Computed values

reaction Si2* → 2 Si* on Si-terminated IrSi(011) (axes b < a < c) / RPBE//rev-vdW-DF2 / barrier height from the adsorbed reactant to the transition state: 0.17 eV
HCN* dissociation to CN* and H* on the Al/Ni-terminated NiAl(110) surface at a preadsorbed Al(CH3) coverage of 7.5 nm⁻², 0.94 nm² cell / r²SCAN+rVV10//rev-vdW-DF2 (remark: the same calculation in rev-vdW-DF2 missed its lab check on clean surfaces' barriers; an adsorbed state may be short-lived; the barrier may be too high, as the path starts above the reactants' lowest state; the saddle has no imaginary mode on a rigid slab; the layer rearranges into a higher form than its reference, and a lower one may exist) / barrier height from the adsorbed reactant to the transition state: 2.09 eV
CH3CC(ads) → CH2CC(ads) + H(ads) on Al3Sc(111) with mixed Al/Sc termination / harmonic transition-state theory on r²SCAN+rVV10//rev-vdW-DF2 (remark: the same calculation in rev-vdW-DF2 missed its lab check on barriers) / lg(k_fwd/s⁻¹) at 200 °C: 2.8 / lg(k_fwd/s⁻¹) at 300 °C: 4.7 / lg(k_fwd/s⁻¹) at 400 °C: 6.0 / log10 of the reverse rate coefficient in s⁻¹ per surface site at 300 °C, for unit coverages of the reacting species: 6.5
bare (0001)-oriented ruthenium surface, O atom (bonded to C and Si) of intact adsorbed Si(OEt)4, coverage 0.99 per nm² / r²SCAN on r²SCAN+rVV10 geometries / Bader charge on O in the ground state: -1.39 e
monoclinic-phase (001) HfO2 on top of a-SiO2, added Hf atom (bonded to 6 O at 1.96 to 2.55 Å; 1.0 Å into the amorphous SiO2 from the interface) at interstitial Hf (charge +2; 1.0 Å into the amorphous SiO2 from the interface) in a stack / HSE06 ΔSCF (remark: atoms' shifts narrowly missed their lab check; one small model of the interface; includes a wider rearrangement of the stack; atoms move off their sites; the frozen core made Hf's shifts 21% too large in test molecules; includes this model's interface dipole) / Hf 4f BE shift vs. the mean BE inside defect-free m-HfO2: 1.26 eV
polar orthorhombic (Pca21) ZrO2 with K on 6.25% of the cation sites and compensating vacancies on 4.69% of the O sites, stress-free, one quasi-random Zr30K2O61 cell / r²SCAN (remark: not checked against measurements; a more distorted form of the stress-free polar phase is lower) / computed electronic band gap (counting any defect levels): 3.97 eV
gaseous InF3(thf), name: trifluoro(tetrahydrofuran)indium / ωB97M-V//ωB97X-D3(BJ) / O 2p AO contribution to the ionized MO (vertical ionization): 58 % / H 1s AO contribution to the ionized MO (vertical ionization): 21 % / C 2p AO contribution to the ionized MO (vertical ionization): 15 % / rms radius of the hole orbital for vertical ionization: 1.6 angstrom
TaN(10-11) surface reaction TaNCl2* → TaNCl* + Cl* (ε phase, N-terminated slab) / optB88-vdW//rev-vdW-DF2 (remark: the same calculation in rev-vdW-DF2 missed its lab check; no saddle, as the path falls straight to the products) / barrier along the proposed path, relative to the adsorbed reactant: 0.39 eV